Computed values

r2SCAN ΔSCF predicts that the arsenic-gallium pair (As_Si–Ga_Si) in diamond cubic Si (charge 0, atom: As with 3 Si at 2.40 Å and 1 Ga at 2.49 Å, part of the defect) (remark: such values missed their lab check; one k-point can split like atoms by about 0.3 eV) has an As 3d core-level binding energy shift relative to substitutional As on the Si site in charge state +1 of -0.68 eV, an initial-state As 3d binding-energy shift with respect to the As_Si defect with charge +1 of -0.71 eV and a final-state contribution to the As 3d core-level shift relative to As on the Si site in charge state +1 of 0.03 eV.
r2SCAN+rVV10 gives the band of the bend of OH bonded to In and Zn (mixed with the bend of OH bonded to two Zn; the lower in wavenumber of 2 such; one mode per cell) on amorphous InGaZnO4 surface carrying 6.9 × 10¹⁴ OH/cm² (cell area 1.2 nm²) (remark: one small patch, and a learned potential made the glass) a relative contribution of the named vibration to the band of 71 %.
r2SCAN-D4//ωB97X-D3(BJ) gives electron-impact ion-pair formation from gas-phase FeOF giving FeF⁺ and O⁻ (remark: not checked against measurements; a ground state's spin is unsure) a thermodynamic threshold energy at 0 K of 11.72 eV.
r2SCAN+rVV10//rev-vdW-DF2 gives AlH(N(CH3)2) adsorbed on Al-terminated θ-CuAl2(001) (remark: the same calculation in rev-vdW-DF2 missed its lab check) a formation energy ΔEf with respect to solid aluminum and gaseous CH4, NH3 and H2 of 0.62 eV.